Calculated properties

At the ωB97M-V/SMD//B3LYP-D4 level, Ti–N bond scission by H3PO4(aq) in the TiF3-NHTi(OH)3 cluster model of an oxidized Ti nitride surface (plus 3 explicit H2O, etchant conc. 1 M, route beginning with attachment of the incoming group to the metal) (remark: this method missed its lab check; rough, as its top isn't a saddle; the metal has fewer neighbors than in many solids, so may react far more easily than its film; the metal may hold too few waters; ωB97M-V's barriers on metals are below measured ones; forms with a further bridge, which can be much lower, were left out) shows a Gibbs free energy of activation ΔG‡ at 25 °C for the greatest climb from the reactants or any previously reached minimum of 35.4 kJ mol⁻¹ and a log10 k (Eyring, per bond, k in s⁻¹, 25 °C, 1 M etchant) of 6.6. At the ωB97M-V//ωB97X-D3(BJ) level, the gas-phase abstraction Ti(CH3CH(CH3)O)4 + OH → Ti(CH3CH(CH2)O)(CH3CH(CH3)O)3 + H2O (remark: this method missed its lab check on activation energies) shows a doublet TS enthalpy relative to isolated reactants (T = 298 K) of -20.8 kJ mol⁻¹. According to RPBE ΔSCF on r2SCAN+rVV10 geometries, an N atom (in C2H6N; bonded to 2 C, and to 2 W of the surface) of the adsorbed product of the step SiMe3(NMe2) → SiMe3* + NMe2* on W(110) slab with a p(2×1) array of O adatoms in threefold-coordinated hollows (½ monolayer) (surface coverage 0.88 nm⁻²) (remark: its lab check passed, but had no case like this; the product may have lower forms) has an E_B(N 1s) (E_F = 0, calibrated to one experimental line) of 398.54 eV. According to r2SCAN+rVV10, vacancy-compensated Lu-doped Pca2₁ HfO2, Lu on 6.25% of cation sites and vacancies on 1.56% of O sites ((111) epitaxial film, biaxial strain of +2%, alloy modelled by one Hf30Lu2O63 SQS, spatially uniform switching by oxygen transit through the metal planes, via Pbcm) has a volume per cation site (TS) of 33.56 Å³ and a calculated VBM–CBM gap (at the transition state) of 3.84 eV. At the LAK on r2SCAN+rVV10 geometries level, 2H-WSe2 (P63/mmc) with Sb on 6.25% of the Se sites (2.0×10²¹ cm⁻³) (bulk layered crystal, periodic array of neutral dopants, at the undoped r2SCAN+rVV10 lattice, no spin-orbit coupling) (remark: the same calculation in HSE06 missed its lab check) shows a calculated doping-induced change in the separation of the host-like conduction and valence band edges of -0.100 eV. At the r2SCAN with half a core hole level, an O atom (neighbours Ga at 1.91 Å (which has 5 O), Ga at 1.93 Å (4 O), In at 2.21 Å (6 O), In at 2.35 Å (5 O); 2.06 Å from the defect) at an O vacancy (charge +2; the missing O was bonded to 1 In and 2 Ga; nearest metals In at 1.9 Å, Ga at 2.0 Å, Ga at 2.1 Å, In at 3.3 Å and In at 3.4 Å) in amorphous In-Ga oxide (In:Ga = 1:2) (remark: such values missed their lab check; a learned potential made the glass; includes a lasting rearrangement of the glass) shows an O K-edge absorption onset shift relative to the same atom without the defect of 0.05 eV and a centre-of-gravity shift of the O K-edge absorption spectrum with respect to the same atom in the defect-free cell of -1.04 eV. According to DFT-PBEsol, chlorine atoms randomly occupying silicon lattice sites in cubic RuSi in Pm-3m (Si-site fraction 12%, overall site fraction 6.1/100) has a smallest nearest-neighbour separation between chlorine atoms of 2.77 Å, a closest Cl···Si contact of 2.73 Å, a closest Cl···Ru contact of 2.25 Å, a smallest nearest-neighbour separation between silicon atoms of 2.73 Å, a closest Si···Ru contact of 2.32 Å and a smallest nearest-neighbour separation between ruthenium atoms of 2.72 Å. At the r2SCAN on r2SCAN+rVV10 geometries level, a surface Hf atom (bonded to 6 O, and to Cl of the adsorbate; 1.1 Å below the adsorbate-free surface's top heavy atom; Hf-O 2.04 to 2.22 Å, Hf-adsorbate Cl 2.73 Å) beside intact adsorbed SiCl4 on hydroxylated monoclinic HfO2(001), with 7.6 bridging OH per nm² (coverage 0.95 per nm²) shows a Q_Bader of Hf (ground state) of 2.65 e and a net Bader charge of the core-ionized hafnium atom, core-hole charge included of 2.78 e.